{"compound": "aqueous-phase reaction of F⁻ with the tin silicate model cluster Si(OH)3–OSn(OH)3 that breaks the Si–O bond", "system": "3 extra explicit H2O, [etchant] = 1 M, associative pathway", "method": "LC-ωPBE-D3(BJ)/SMD//B3LYP-D4", "remark": "this method missed its lab check; includes the metal's uptake of water; the metal may hold too few waters; forms with a further bridge, which can be much lower, were left out", "ΔG(separated reactants → reactant complex) at 25 °C [kJ mol⁻¹]": -47.8, "ΔG_TS1 relative to the sum of the isolated reactants (Si–F bond making, T = 25 °C) [kJ mol⁻¹]": 5.9, "G_rel of the 1st intermediate (adduct, T = 25 °C, referenced to separated reactants) [kJ mol⁻¹]": 2.4, "free energy at 25 °C of the second activated complex (2 hydrogen transfers) relative to the sum of the individual reactant free energies [kJ mol⁻¹]": 12.3, "Gibbs free energy change from the separated reactants to the second intermediate, an adduct, at 25 °C [kJ mol⁻¹]": -20.7, "ΔG(TS3, Si–O cleavage) vs. separated reactants at 25 °C [kJ mol⁻¹]": -6.6}